Calculated properties

Formula	System	Method	Remark	Infrared band strength per cell for out-of-plane polarisation [km/mol]
amorphous SiO2 surface model (OH coverage = 4.1 nm⁻²)	band of the Si-O stretch of OH bonded to Si (mixed with the bend of OH bonded to Si; motion of the slab's own bonds; the highest in wavenumber of 3 such; one mode per cell) at the reacting site after the step O-SiHCl2* + H2O → O-SiHCl(OH)* + HCl (earlier: SiHCl3 binds at O-H and loses Cl as HCl), 1.5 nm² supercell	DFT-PBEsol	not checked against measurements; one small patch, and a learned potential made the glass; the product may have lower forms	11
Si(001)-(2×1) slab with the remaining surface sites passivated by hydrogen	band of the antisymmetric Si-H stretch of SiH3 bonded to Ge (4 modes per cell) at the reacting site after the step Si2H6(g) → SiH3* + SiH3* (at the two atoms of one dimer (bare Ge and bare Ge)), 2.4 nm² supercell	rev-vdW-DF2	not checked against measurements; the product may have lower forms	8.4